Calculated properties

formula & space group & system & functional & remark & frequency of resonant phonon scattering [THz] \\
\hline
3C-SiC & F-43m & Mn on C's site, charge +1, 2 unpaired electrons, Mn relaxed off the site, like an interstitial beside a vacancy & r2SCAN + T-matrix & not checked against measurements; the defect's scattering is probably a little low; a weak resonance can come from the cell's size; leaves out scattering by the defect's spin or reorientation & 4.7 \\